DFT results

the O interstitial at the (-5 -3 4)/(-3 2 1) asymmetric GB (31°) of θ-CuAl2 (number 63 of 88 candidate sites, most stable first, ranked by a machine-learned force field, solute areal density 0.91 nm⁻²) was studied in PBEsol (remark: not checked against measurements), where its energy change on segregation from the most stable site in bulk CuAl2 (negative for binding) equals 1.17 eV.